Simulation summary

stannite InZn₂CuS₄ in I-42m, #121 / a photodiode's simulation (drift-diffusion, with HSE06's gap and carriers and r2SCAN's spectrum) (remark: for evenly absorbed light, since the calculation absorbs none) / photodetector bandwidth 4.83 GHz / J_sat 795.4 A/cm²
SnNa₈O₆ in P6₃cm, #185 / a photodiode's simulation (drift-diffusion, with HSE06's gap and AMSET on r2SCAN's bands) / photodetector bandwidth 2.16 GHz / product of 3 dB bandwidth and QE 2.16 GHz / J_sat 71.0 A/cm² / photodiode quantum efficiency (QE) at 193 nm 100 %